{"compound": "pristine In₀.₅Ga₀.₅As (110) facet", "system": "O atom (bonded to Mo, and to Ga of the surface) of intact adsorbed MoO2Cl2, adsorbed at an areal density of 0.69/nm²", "method": "r2SCAN ΔSCF on r2SCAN+rVV10 geometries", "remark": "not checked against measurements; the alloy is an ordered stand-in", "initial-state component of the O 1s binding energy shift with respect to O bound to Mo in gaseous MoO₂Cl₂ [eV]": -0.05}
{"compound": "H-terminated Si(100)-(2×1) (one H per dimer atom)", "system": "O atom (in NO; bonded to N) of reacted NO (inserted into a surface Si-Si bond), adsorbed at an areal density of 0.85/nm²", "method": "r2SCAN ΔSCF on r2SCAN+rVV10 geometries", "remark": "not checked against measurements; other products may be lower; about the mean of a spin-split line", "O 1s BE shift, initial-state part (reference: O bonded to 2 H in gas-phase H₂O) [eV]": 0.50}